Calculated properties

We ran r2SCAN+rVV10 on PoTeO4 (P21/c) and found that its shear modulus is 37 GPa and its Young's modulus is 93 GPa.